| crystal | method | d(F–C) in the adsorbate [Å] |
|---|---|---|
| CF₄/Ir(211) adsorption system | rev-vdW-DF2 | 1.34 |